Calculated properties

Compound	Space group	Method	Calculated band-gap energy (incl. SOC) [eV]	Density ρ [g cm⁻³]	Decomposition energy ΔEd (compound minus competing phases) [meV atom⁻¹]
Zn16Nb7PN24	Pm	r²SCANh	3.07	5.83	9